First-principles data

In the lab, MnO (R-3m) shows an ordered moment of 4.7 μB (NaCl type, rhombohedrally distorted, for Mn). LAK gives MnO (R3̄m, rhombohedral) a maximum site-projected spin moment of 4.468 μB.
PBEsol predicts that substitutional C on the N site (C_N) (site 2 of 4) in Si₂GeN₄ (P2₁/m, monoclinic) (substituted fraction x = 1/16) has a maximum site-projected spin moment of 0.342 μB.
PBEsol predicts that a neutral As vacancy in Al3PAs2 (Imm2) (30-atom cell) has a maximum site-projected spin moment of 0.050 μB.
RPBE gives substitutional O on the F site (O_F) in rutile MnF₂ (P4₂/mnm, tetragonal) (substituted fraction x = 1/16) a maximum site-projected spin moment of 4.584 μB.
HSE06 gives elpasolite Rb₂KCrF₆ a maximum site-projected spin moment of 2.856 μB.
PW91 predicts that the 1T-Li₂MnO₂(0001) surface (film 10.5 angstroms in thickness) has a maximum site-projected spin moment of 4.507 μB.
PBEsol gives GdAl₂GaO₆ (Cm, monoclinic) a maximum site-projected spin moment of 6.768 μB.
r²SCAN gives a neutral N vacancy (site 7 of 8) in ScB7N8 (Cm) (48-atom cell) a maximum site-projected spin moment of 0.119 μB.
PBEsol gives the (001) surface of GdScO3 (Pnma) (5.4 Å film) a maximum site-projected spin moment of 6.796 μB.
PBE gives a neutral Sc vacancy in YScInN3 (Pmmm) (24-atom cell) a maximum site-projected spin moment of 0.202 μB.
HSE06 gives an ultrathin sheet of CrOCl (Pmmn, orthorhombic) (2L) a maximum site-projected spin moment of 2.909 μB.
rev-vdW-DF2 gives an ultrathin sheet of ScFeCl₆ (R3, rhombohedral) (2L) a maximum site-projected spin moment of 3.830 μB.
PBE+D3(BJ) gives a neutral P vacancy in zinc-blende BP (F-43m) (32-atom cell) a maximum site-projected spin moment of 0.094 μB.
PBEsol gives a sheet of FeNiCr2O8 (remark: doubtful) a maximum site-projected spin moment of 1.947 μB.
PBE predicts that substitutional Sb on the Se site (Sb_Se) in a sheet of Al₂SeS (substituted fraction x = 1/9) has a maximum site-projected spin moment of 0.223 μB.
PBE predicts that NaNdS₂ (R3̄m, rhombohedral) has a maximum site-projected spin moment of 3.017 μB.